Compound & Symmetry & System & Functional & Remark & Result \\
\hline
low quartz (silicon(IV) oxide) & - & Mg–Li complex (Mg$_{Si}$–Li$_{i}$), total spin moment of 1 μB in the 0 charge state and 0 μB in the -1 charge state & DD-r2SCAN & such barriers missed their lab check, and real ones can be far lower & Marcus capture barrier (hole capture at charge -1) 0.82 eV \\
antipolar orthorhombic (Pbca) HfO2 with Sr on 3.12% of the cation sites and Ta on 6.25% of the cation sites & - & stress-free, one quasi-random Hf29Ta2SrO64 cell & DFT-LDA & not checked against measurements & shortest edge of the pseudocubic cell 4.957 Å; middle edge of the pseudocubic cell 5.011 Å; longest edge of the pseudocubic cell 5.183 Å \\
glassy GeSe$_2$ & - & reaction Se-Se + CH3OH → Se-OCH3 + H-Se of one molecule with one Se-Se bond, typical homopolar bond of 2.34 Å, target Se with 1 Se and 1 Ge neighbours, departing Se with 1 Se and 1 Ge neighbours, making 98° with the bond & PBE0-D3(BJ) on r2SCAN+rVV10 geometries & not checked against measurements; a learned potential made the glass; counted from a lower form of the glass & energy of the molecule beside the bond before it reacts (relative to the free gas and the empty glass) -0.55 eV \\
boron nitride (BN) & F$\bar{4}$3m & N primary knock-on atom (PKA), single 97.2 eV recoil event, 4 B nearest neighbours, 184-atom supercell at 0 K, initial velocity ~3° from [$\bar{1}$$\bar{1}$$\bar{1}$] and 3° from the vector to one of those neighbours, aimed to miss the B atom 1.6 Å ahead by 0.1 Å & HSE06 on r2SCAN geometries & not checked against measurements; run without spin, though a magnetic state lies lower & energy stored in the relaxed damage 21.33 eV \\
isolated Al adatom on Ir(110) & - & - & transition-state theory on PBEsol & the same calculation in r2SCAN+rVV10 missed its lab check on barriers; the prefactor is assumed, and may be tenfold off & rate per path of exchange with a surface atom (25 °C) 5.7e-06 s⁻¹; rate per path of exchange with a surface atom (100 °C) 0.021 s⁻¹; rate per path of exchange with a surface atom (250 °C) 230 s⁻¹; rate per path of exchange with a surface atom (400 °C) 41000 s⁻¹ \\
4H-carborundum & - & P–C complex (P$_{C}$–C$_{i}$), C(h) site, total magnetization 1 μ_B (q = 0) and 0 μ_B (q = -1) & HISS & such barriers missed their lab check, and real ones can be far lower & classical capture barrier from the configuration-coordinate curves (electron capture at charge 0) 0.26 eV; Marcus capture barrier (electron capture at charge 0) 0.14 eV \\
amorphous InGaZnO4 & - & O atom (bonded to 2 In, 1 Ga and 1 Zn; 3.05 Å from the defect) at an O vacancy holding one H (charge -1; as H on metal; the missing O was bonded to 2 Ga and 1 Zn; nearest metals Ga at 1.5 Å, Ga at 1.5 Å, Zn at 2.0 Å, Zn at 3.8 Å and In at 3.8 Å) & r2SCAN meta-GGA & not checked against measurements; a learned potential made the glass; metals trap two of the electrons, and in HSE06 such forms are almost never as stable as charge +1; without the cell's charged background, about 0.2 eV higher per unit of positive charge; with the core hole its sign may differ & initial-state O 1s binding-energy shift (relative to its element's mean in the defect-free film) 0.26 eV; initial-state O 1s binding-energy shift (relative to the same atom without the defect) 0.02 eV \\
non-crystalline In–Ga–Zn oxide with [In]:[Ga]:[Zn] = 4:1:1 & - & O atom (bonded to 3 In and 1 Zn; 3.58 Å from the defect) at an O vacancy (charge +2; the missing O was bonded to 2 In and 1 Ga; nearest metals In at 2.5 Å, Ga at 2.6 Å, In at 2.6 Å, In at 3.2 Å and In at 3.5 Å) & r2SCAN meta-GGA & such values missed their lab check; a learned potential made the glass; the sign means little, as η is near 1 & quadrupole coupling C_Q of ¹⁷O -0.64 MHz; field-gradient asymmetry η 0.94 \\
non-crystalline In–Ga–Zn oxide with [In]:[Ga]:[Zn] = 2:3:1 & - & O atom (neighbours Ga at 1.81 Å (which has 4 O), Ga at 1.87 Å (4 O), Zn at 1.92 Å (4 O); 2.65 Å from the defect) at an O vacancy (charge 0; the missing O was bonded to 1 In, 2 Ga and 1 Zn; nearest metals In at 1.6 Å, Ga at 1.7 Å, Ga at 2.3 Å, Zn at 2.8 Å and Ga at 3.4 Å), 1 eV broadening applied, energy calibrant: measured ZnO peak & r2SCAN with half a core hole & not checked against measurements; a learned potential made the glass & peak cross-section of the O K-edge absorption (1st of 3 peaks) 1.15 Mb; peak cross-section of the O K-edge absorption (2nd of 3 peaks) 0.94 Mb; peak cross-section of the O K-edge absorption (3rd of 3 peaks) 0.49 Mb \\
Al$_7$BN$_8$ & Cm & Si interstitial (Si$_{i}$), atomically ordered alloy, each species in equilibrium with its pure elemental phase & HSE06 hybrid DFT & a lower state may be missing; not converged with the cell's size; not checked against measurements & formation energy with Fermi level at valence band top (charge -2) 11.86 eV \\
the reaction CHOH* → COH* + H* on Al/Cu-terminated θ-CuAl2(101) & - & - & r2SCAN+rVV10//rev-vdW-DF2 & the same calculation in rev-vdW-DF2 missed its lab check & activation barrier from the adsorbed reactant 1.39 eV \\
uncovered (110) face of tungsten & - & F atom (bonded to 2 W of the surface; one of 2 alike) of the adsorbed product of the step WF5* → WF4* + F* (earlier: WF6 dissociates at its bond to F), surface coverage 0.88 nm⁻² & PBEsol ΔSCF on r2SCAN+rVV10 geometries & not checked against measurements; the product may have lower forms & core-level F 1s binding-energy shift (relative to F bonded to W in gaseous WF6, after adding the adsorbate-free surface's work function) -3.85 eV \\
wurtzite zinc monoxide & P6$_3$mc & P substitutional on O (P$_{O}$), total spin moment of 0 μB in the +7 charge state and 1 μB in the +6 charge state & DD-r2SCAN & it has rearranged away from the named sites; the same atoms are lower as another defect; an unsure charge correction; one vibration describes it poorly; from an extrapolated curve; such barriers missed their lab check, and real ones can be far lower & Marcus capture barrier (electron capture at charge +7) 0.29 eV; Marcus capture barrier (hole capture at charge +6) 0.03 eV \\
monoclinic zirconium(IV) oxide & P2$_1$/c & C–Ta complex (C$_{O}$–Ta$_{Zr}$), charge 0, spin 1/2, on the O site with 4 Zr at a mean 2.21 Å, about C1 symmetry, nucleus: O with 3 Zr at 2.05 to 2.18 Å, 2.95 Å from the atom with the most spin & r2SCAN on HSE06 geometries & this charge is never the stable one; in a test radical the isotropic part was over 25% off the all-electron value & isotropic ¹⁷O hyperfine coupling a -8.09 MHz; axial ¹⁷O hyperfine coupling b (A∥ = a + 2b) -3.79 MHz \\
non-crystalline In–Ga–Zn oxide with [In]:[Ga]:[Zn] = 3:2:1 & - & In atom (bonded to 5 O; 3.73 Å from the defect) at an O vacancy (charge +2; the missing O was bonded to 2 In, 1 Ga and 1 Zn; nearest metals In at 2.4 Å, In at 2.5 Å, Ga at 2.6 Å, Zn at 2.9 Å and Zn at 3.0 Å) & LAK on r2SCAN geometries & such values missed their lab check, which had only other elements; a learned potential made the glass & quadrupole coupling C_Q of ¹¹⁵In 206 MHz \\
2H-aluminium nitride & - & Zr–Zr complex (Zr$_{Al}$–Zr$_{Al}$), charge -1, spin 1/2, about Cs symmetry, nucleus: Al with 4 N at 1.88 to 1.90 Å, 5.4 Å from the atom with the most spin, mean of 2 alike & HSE06 hybrid DFT & - & quadrupole coupling eQVzz/h of ²⁷Al 1.75 MHz; field-gradient asymmetry η 0.24; net spin on the atom (in its Voronoi cell) 0.002 electrons; net s spin on the atom (in its PAW sphere) 0.001 electrons; net p spin on the atom (in its PAW sphere) 0.001 electrons \\
gaseous RuH(hfac)(CO)2⁺ & - & doublet, cation of: dicarbonyl(hexafluoroacetylacetonato)hydridoruthenium & ωB97X-D3(BJ) & - & zero-point energy 2.536 eV \\
third transition state in the aqueous cleavage of the Si-O bond of Si-OH at a corner of the cube Si8O12, whose other corners bear H (a cluster model of SiO2) by HF & - & 3 further explicit waters, etchant at 1 mol/L, associative path; at this point: Si-O breaks & ωB97M-V/SMD//B3LYP-D4 & - & Si-O Wiberg bond order (bond to the leaving group) 0.24; intrinsic atomic orbital charge on the central Si 1.97 e; intrinsic atomic orbital charge on the leaving O -0.74 e \\
pristine RuAl(110) & - & ordered monolayer of the sulfonic acid C18H38O3S (R-SO3H → RSO3* + ½ H2, R = octadecyl), 2-molecule cell, 3.19 molecules/nm² & rev-vdW-DF2 & this kind of calculation missed its lab check; r2SCAN+rVV10's magnetism here may be an artefact; such tilts were far too large & mean tilt of the tails from the surface normal 56.5 degrees \\
non-crystalline In-Ga oxide of metal composition In:Ga = 1:2 & - & O atom (bonded to 3 In and 2 Ga; to 2 In and 2 Ga without the defect; 3.90 Å from the defect) at an O vacancy (charge +2; the missing O was bonded to 1 In and 2 Ga; nearest metals Ga at 2.1 Å, Ga at 2.2 Å, In at 2.9 Å, In at 3.3 Å and Ga at 3.4 Å) & r2SCAN meta-GGA & such values missed their lab check; a learned potential made the glass & quadrupole coupling C_Q of ¹⁷O 2.04 MHz; field-gradient asymmetry η 0.28 \\
COOH on the (211) surface of rhodium precovered with 5.6 CO species per nm² & - & 1.07 nm² of surface per periodic cell & rev-vdW-DF2 & - & shortest bond from adsorbate O to surface Rh 2.13 Å; shortest bond from adsorbate C to surface Rh 1.99 Å; longest O-C bond length within the adsorbate 1.32 Å; O-H bond length within the adsorbate 0.98 Å \\
(Mg, Ti) co-doped layered hexagonal AlN with 8.33% Mg and 8.33% Ti on the cation sites, layers held flat & - & ε$_{xx}$ = ε$_{yy}$ = -2% referred to the wurtzite phase's (0001) plane, one SQS realization, Al$_{40}$Mg$_4$Ti$_4$N$_{48}$ & DFT-LDA & not checked against measurements & energy relative to the wurtzite film 446.0 meV per formula unit \\
amorphous In-Zn oxide (In:Zn = 2:1) & - & In atom (with a share of the trapped electrons; neighbours O at 2.13, 2.18, 2.20 and 2.23 Å; nearest metal In at 2.85 Å; 1.86 Å from the defect) at an O vacancy holding one H (charge -1; as H on metal; the missing O was bonded to 3 In; nearest metals In at 1.9 Å, In at 2.0 Å, In at 2.7 Å, Zn at 3.0 Å and Zn at 3.1 Å) & HSE06 ΔSCF on r2SCAN geometries & not checked against measurements; a learned potential made the glass; it may ionize in a larger cell; metals trap two of the electrons, and in HSE06 such forms are almost never as stable as charge +1; without the cell's charged background, about 0.2 eV higher per unit of positive charge & core-level In 3d binding-energy shift (relative to its element's mean in the defect-free film) -0.45 eV \\
the reaction SiH4* + I* → SiH3* + HI* on Si-terminated NbSi2(10-12) precovered with 5.2 I per nm² & - & 1.53 nm² cell & optB88-vdW//rev-vdW-DF2 & the same calculation in rev-vdW-DF2 missed its lab check on clean surfaces' barriers; the layer rearranges into a higher form than its reference, and a lower one may exist; the barrier may be too high, as the path starts above the reactants' lowest state & activation barrier from the separately adsorbed reactants 2.29 eV \\
hydroxylated (111) surface of MgO with a bridging OH coverage of 13.1 nm⁻² & - & C atom (bonded to 2 F, and to O of the surface) of intact adsorbed CF2, surface coverage 1.09 nm⁻² & r2SCAN+rVV10 & at best metastable, as a reacted form is lower & bond length C-F 1.42 Å; bond length C-O (to the surface) 1.49 Å; height above the adsorbate-free surface's top heavy atom 1.6 Å \\
zinc-blende CdTe & F-43m & vacancy of Te next to interstitial H, charge -1, C2v symmetry, local vibrational mode: the 3rd highest of 3, a bend or wag of H across its bonds to Cd and Cd & HSE06 at r2SCAN's lattice & the cell may be too small & harmonic wavenumber (64-site cell, one k-point) 466 cm-1 \\
non-crystalline In–Ga–Zn oxide with [In]:[Ga]:[Zn] = 1:3:2 & - & O atom (bonded to 1 Ga and 2 Zn; to 1 Ga and 3 Zn without the defect; 3.69 Å from the defect) at interstitial H (charge +1; as a hydroxyl; nearest metals Ga at 2.4 Å, In at 2.6 Å, Ga at 2.7 Å, Zn at 2.9 Å and Ga at 3.2 Å) & r2SCAN meta-GGA & not checked against measurements; a learned potential made the glass; without the cell's charged background, about 0.2 eV higher per unit of positive charge; with the core hole its sign may differ & initial-state O 1s binding-energy shift (relative to its element's mean in the defect-free film) -0.17 eV; initial-state O 1s binding-energy shift (relative to the same atom without the defect) 0.19 eV \\
β-Si3N4 & P63/m & C on Si's site next to Hf on Si's site, charge +1, spin 1/2, about C1 symmetry, nucleus: Si with 4 N at 1.73 to 1.74 Å, 1.73 Å from the atom with the most spin & r2SCAN on HSE06 geometries & - & net spin on the atom (in its Voronoi cell) 0.006 electrons \\
reaction 3 Al(CH3CH(CH2)CH3)3(g) + 2 Ni(PF3)4(g) → Ni2Al3(s) + 9/2 CH3CH(CH3)CH3(g) + 9/2 CH3C(CH2)CH3(g) + 8 PF3(g) & - & - & ωB97M(2) with measured sublimation enthalpies and rev-vdW-DF2's formation energy of the solid & the same calculation in ωB97M-V missed its lab check & reaction enthalpy at 298 K 4.71 eV \\
CH$_3$C(CH$_3$)NC(CH$_3$)NCH(CH$_2$)CH$_2$(ads) → CH$_3$C(CH$_2$)NC(CH$_3$)NCH(CH$_2$)CH$_2$(ads) + H(ads) on Al-terminated NiAl(100) & - & - & harmonic transition-state theory on optB88-vdW//rev-vdW-DF2 & the same calculation in rev-vdW-DF2 missed its lab check on barriers & log10 of the forward rate constant in s⁻¹ (200 °C) 1.7; log10 of the forward rate constant in s⁻¹ (300 °C) 3.8; log10 of the forward rate constant in s⁻¹ (400 °C) 5.2; log10 of the backward rate constant in s⁻¹ (300 °C, per site at unit coverages) -0.6 \\
non-crystalline In–Ga–Zn oxide with [In]:[Ga]:[Zn] = 5:1:6 & - & In atom (neighbours O at 2.04, 2.14, 2.15 and 2.23 Å; H at 1.81 Å; nearest metal Zn at 3.10 Å; 1.81 Å from the defect) at an O vacancy holding one H (charge -1; as H on metal; the missing O was bonded to 3 In and 1 Ga; nearest metals In at 2.2 Å, In at 2.6 Å, Ga at 2.7 Å, In at 2.8 Å and In at 3.3 Å) & LAK on r2SCAN geometries & such values missed their lab check, which had only other elements; a learned potential made the glass; it may ionize in a larger cell; metals trap two of the electrons, and in HSE06 such forms are almost never as stable as charge +1 & quadrupole coupling C_Q of ¹¹⁵In 306 MHz; field-gradient asymmetry η 0.72 \\
uncovered (0001) face of cobalt & - & surface Co atom (bonded to 9 Co, and to O and Cl of the adsorbate; 0.2 Å above the adsorbate-free surface's top heavy atom) beside intact adsorbed MoOCl4, surface coverage 1.19 nm⁻² & RPBE ΔSCF on r2SCAN+rVV10 geometries & its lab check passed, but had no case like this; its calibration, in a metal, may not carry over; at best metastable, as a reacted form is lower; about the mean of a spin-split line & core-level Co 2p3/2 binding energy (from the Fermi level, calibrated to one measured line) 778.12 eV \\